First-principles data

| crystal | space group | system | method | electron affinity χ [eV] |
|---|---|---|---|---|
| ordered Hf0.5Zr0.5O2 | Pmmn | (100) face, t_film = 7.1 Å | HSE06@PBE | 1.5 |
| tetragonal BiOCl | - | 2D slab, 2-layer slab | revTPSS | 4.8 |